Simulation summary

## amorphous InGaZnO4 of low density (5.24 g/cm³), O atom (bonded to 3 Ga; 3.66 Å from the defect) at interstitial H (charge -1; as H on metal; nearest metals Ga at 1.5 Å, Zn at 2.7 Å, Ga at 2.8 Å, Ga at 3.0 Å and In at 3.0 Å)
HSE06 on r2SCAN geometries results
remark: such values missed their lab check; a learned potential made the glass; usually not the lowest form at this charge
¹⁷O C_Q: 6.29 MHz